* strontium bismuth sulfide SrBi4S7 (Cm), element: S, site: S2: BSE on r²SCAN E_CBM − E_peak for the first S K-edge XANES peak (BSE) -0.5 eV, S K-edge XLD 0.30 Mb
* Tl2P2S6 (Immm), element: S, site: S1: BSE on r²SCAN E_CBM − E_peak for the first S K-edge XANES peak (BSE) 1.7 eV, S K-edge XLD 0.76 Mb
* copper magnesium indium sulfide Cu2MgIn2S5 (C2221), element: S: BSE on r²SCAN E_CBM − E_peak for the first S K-edge XANES peak (BSE) -0.4 eV, S K-edge XLD 0.12 Mb